Calculated properties

1. Ti2GeSi3 in C2, #5, neutral Si on the Ti site (Si_Ti) (next to 3 Ge and 7 Si), 36-atom supercell: DFT-r2SCAN density of states within about 0.4 eV of the Fermi level 0.363 states/eV per atom
2. TiMoSi4 in P2/c, #13, neutral Ti vacancy (V_Ti), 24-atom supercell: DFT-PBEsol density of states within about 0.4 eV of the Fermi level 0.364 states/eV per atom
3. 4Hb-TaSe2: DFT-r2SCAN density of states within about 0.4 eV of the Fermi level 0.514 states/eV per atom
4. TaWSi4 in C2/m, #12, neutral Si on the W site (Si_W), 36-atom supercell: DFT-PBEsol density of states within about 0.4 eV of the Fermi level 0.234 states/eV per atom
5. NaTiO2 in R3m, #160: DFT-PBEsol density of states within about 0.4 eV of the Fermi level 0.458 states/eV per atom
6. In3La3TlGa2 in P3, #143: DFT-r2SCAN density of states within about 0.4 eV of the Fermi level 0.537 states/eV per atom
7. Li2Pd2PtSN8 in C2/m, #12: DFT-PBE density of states within about 0.4 eV of the Fermi level 0.569 states/eV per atom, energy of mixing from Li2Pd3SN8 and Li2Pt3SN8 in the R-3m structure -7.053 meV/atom
8. W4GeSi7 in Amm2, #38, In replacing Si (In_Si) (site 1 of 5), 1 in every 21 substituted: DFT-PBEsol density of states within about 0.4 eV of the Fermi level 0.193 states/eV per atom
9. NaCl-type LuBi: DFT-r2SCAN density of states within about 0.4 eV of the Fermi level 0.125 states/eV per atom
10. HfZrTaSe6, Bi replacing Se (Bi_Se) (next to 2 Ta and 1 Zr) in a sheet, 1 in every 18 substituted: DFT-PBE density of states within about 0.4 eV of the Fermi level 0.335 states/eV per atom
11. WVS2Te2 in P3m1, Br substituting for Te (next to 3 V), 1 in 8: WC (remark: doubtful) density of states within about 0.4 eV of the Fermi level 0.346 states/eV per atom, spin polarisation near the Fermi level -23.67 %
12. TiAl in Amm2: DFT-PBE density of states within about 0.4 eV of the Fermi level 0.933 states/eV per atom, Drude plasma energy (mean over directions) 2.271 eV, resistivity times mean free path, ρλ (mean over directions) 20.41 10⁻¹⁶ Ω m²
13. NbWAlC in P-6m2, neutral Nb-on-W antisite, 32-atom cell: DFT-r2SCAN density of states within about 0.4 eV of the Fermi level 0.402 states/eV per atom
14. shandite Rh3Sn2S2 in R-3m, #166: DFT-PBE density of states within about 0.4 eV of the Fermi level 0.472 states/eV per atom
15. HfZr5N6 in P-1, #2, Ti replacing Zr (Ti_Zr) (site 2 of 3), 1 in every 10 substituted: DFT-PBE density of states within about 0.4 eV of the Fermi level 0.326 states/eV per atom
16. AlSb in Cmcm, #63: DFT-PBEsol density of states within about 0.4 eV of the Fermi level 0.373 states/eV per atom
17. HfTiN2 in P4/mmm, neutral Hf vacancy, 32-atom cell: DFT-PBEsol density of states within about 0.4 eV of the Fermi level 0.368 states/eV per atom
18. rock-salt TiN, neutral interstitial N (N_i), 32-atom supercell: DFT-PBEsol density of states within about 0.4 eV of the Fermi level 0.376 states/eV per atom
19. SrGaAl2Si in P-3m1, #164, Au replacing Ga (Au_Ga), 1 in every 8 substituted: DFT-PBE density of states within about 0.4 eV of the Fermi level 0.335 states/eV per atom
20. MnPtPd2Ni4 in P4mm, #99: DFT-r2SCAN density of states within about 0.4 eV of the Fermi level 0.929 states/eV per atom, spin polarisation near the Fermi level -58.09 %, largest spin moment on one atom 3.799 μB
21. Ti3NbCo8 in P-4m2, #115, neutral Ti vacancy (V_Ti) (next to 12 Co and 4 Ti), 24-atom supercell: DFT-PBEsol density of states within about 0.4 eV of the Fermi level 1.413 states/eV per atom
22. PtTe in R-3m, neutral Te-on-Pt antisite, 28-atom cell: DFT-PBE density of states within about 0.4 eV of the Fermi level 0.504 states/eV per atom
23. Hf3ZrTe4SSe3 in Cm, #8: r2SCAN+D3(BJ) density of states within about 0.4 eV of the Fermi level 0.118 states/eV per atom, energy of mixing from Hf3ZrS5Se3 and Hf3ZrTe5Se3 in the Cm structure 8.253 meV/atom
24. TiHf2NbO8 in C2/m, neutral Hf vacancy, 36-atom cell: DFT (LDA) density of states within about 0.4 eV of the Fermi level 0.160 states/eV per atom